1. InGaZnO₄ with an amorphous structure, O atom (bonded to 1 In, 1 Ga and 1 Zn; to 1 In, 1 Ga and 2 Zn without the defect; 2.93 Å from the defect) at an O vacancy (charge +2; the missing O was bonded to 1 Ga and 2 Zn; nearest metals Zn at 2.3 Å, Zn at 3.0 Å, Ga at 3.4 Å, Zn at 3.5 Å and Ga at 3.6 Å): r²SCAN (remark: not checked against measurements; a learned potential made the glass; includes a lasting rearrangement of the glass; without the cell's charged background, about 0.2 eV higher per unit of positive charge; with the core hole its sign may differ) initial-state oxygen 1s core-electron binding energy minus its mean value in the film without defects -0.18 eV, initial-state ΔBE(O 1s) vs. the same atom without the defect -0.72 eV